ωB97X-D3(BJ) run on gas-phase protolysis NbCp(CO)4 + HI → NbI(CO)4 + CpH finished: Nb-I distance (new bond in the first product) = 2.64 Å, Nb-I Mayer bond order (new bond in the first product) = 1.04, Hirshfeld charge on the Nb in the first product = 0.36 e, H-C distance (new bond in the second product) = 1.11 Å, H-C Mayer bond order (new bond in the second product) = 0.92